First-principles data

We ran DLPNO-CCSD(T)/CBS//B3LYP-D4 plus ωB97M-V/SMD solvation on the aqueous cleavage of the Si-Si bond of SiH(OSiH3)(SiH3)-SiH3 (a cluster model of silicon's native oxide) by F⁻ (explicit solvation by 3 further H2O, 1 mol dm⁻³ etchant, by an associative mechanism) (remark: this method missed its lab check) and found that its Gibbs energy of the reactant complex relative to the separated reactants (25 °C) is 24.9 kJ/mol, its Gibbs energy of the first intermediate relative to the separated reactants (adduct, 25 °C) is 36.1 kJ/mol, its Gibbs energy of the second intermediate relative to the separated reactants (with the bond broken and a new group on the center, 25 °C) is 67.3 kJ/mol, its Gibbs energy of the third intermediate relative to the separated reactants (with the bond broken and a new group on the center, 25 °C) is 78.4 kJ/mol, its Gibbs energy of the fourth transition state relative to the separated reactants (H transfer, 25 °C) is 80.2 kJ/mol and its Gibbs energy of the product complex relative to the separated reactants (25 °C) is -59.2 kJ/mol.
When the aqueous cleavage of the Ga-O bond of Ga(OH)2(H2O)-OSi(OH)3 (a cluster model of a silicate of Ga) by acid hydrolysis with H3O⁺ (3 extra explicit H2O, [etchant] = 1 M, hydrolysis pathway) is calculated with LC-ωPBE-D3(BJ)/SMD//B3LYP-D4 (remark: this method missed its lab check; includes the metal's uptake of water; the metal may hold too few waters; forms with a further bridge, which can be much lower, were left out), the Gibbs energy of the reactant complex relative to the separated reactants (25 °C) is -6.1 kJ/mol, the Gibbs energy of the transition state relative to the separated reactants (Ga-O breaks, 25 °C) is 27.2 kJ/mol and the Gibbs energy of the product complex relative to the separated reactants (25 °C) is 13.3 kJ/mol.